Computed values

Within r²SCAN, AlGaMo in No. 38 is found to have a modulus of rigidity of 110 GPa and a tensile modulus of 270 GPa.
Nb2Se4Sr in No. 35 was studied in r2SCAN+rVV10, where its modulus of rigidity equals 38 GPa and its tensile modulus equals 96 GPa.
Pt4Re3 in No. 176 was studied in r²SCAN, where its modulus of rigidity equals 142 GPa and its tensile modulus equals 373 GPa.
Within r²SCAN, BCd2O5Tl in No. 12 is found to have a modulus of rigidity of 37 GPa and a tensile modulus of 102 GPa.
Al12As4CsRh16 in No. 123 was studied in r²SCAN, where its modulus of rigidity equals 43 GPa and its tensile modulus equals 102 GPa.
Within r²SCAN, La4O4SeTe in No. 164 is found to have a modulus of rigidity of 48 GPa and a tensile modulus of 123 GPa.
Al4BaOs4 in No. 129 was studied in r²SCAN, where its modulus of rigidity equals 46 GPa and its tensile modulus equals 111 GPa.
AsGe9 in No. 160 was studied in r2SCAN+rVV10, where its modulus of rigidity equals 50 GPa and its tensile modulus equals 119 GPa.